First-principles data

Calculations on C₁₀H₁₃O₁₁Pr(111) (P-1, No. 2) (outermost layer H, subsurface H₂O, from the bulk band edges) with HSE (remark: 4f levels left out) yield an E_vac − E_VBM of 7.11 eV.
With r²SCAN, we obtain for Cu₂ZnSiSeS₃(001) (Cm, No. 8) (outermost layer a half layer of Cu, subsurface Se, from the bulk band edges) an E_vac − E_VBM of 4.59 eV.
With r²SCAN, we obtain for the (001) surface of MgScRhO4 (Imma) (ending in half a plane of Mg over Sc2O4, from the bulk band edges) an E_vac − E_VBM of 4.01 eV.
With r2SCAN+U, we obtain for MgNiO₂(001) (P4/mmm, No. 123) (outermost layer NiO, subsurface MgO, from the bulk band edges) an E_vac − E_VBM of 5.69 eV.
With r²SCAN, we obtain for Cs₃PuO₄(OH)₂·3H₂O(11-1) (C2/c, No. 15) (outermost layer H, subsurface 2 Cs, from the bulk band edges) an E_vac − E_VBM of 4.75 eV.
With r²SCAN, we obtain for the (100) surface of TiSi2O6 (C2/c) (ending in 2 O over Si, from the bulk band edges) an E_vac − E_VBM of 8.40 eV.
With r²SCAN, we obtain for Ba₈Al₁₀O₅(BO₃)₁₂(001) (P-1, No. 2) (outermost layer 2 Ba, subsurface O₆B, from the bulk band edges) an E_vac − E_VBM of 4.73 eV.
With r2SCAN+rVV10, we obtain for BaMg₂P₂(10-10) (P-3m1, No. 164) (outermost layer a half layer of Ba, subsurface MgP, from the bulk band edges) an E_vac − E_VBM of 3.00 eV.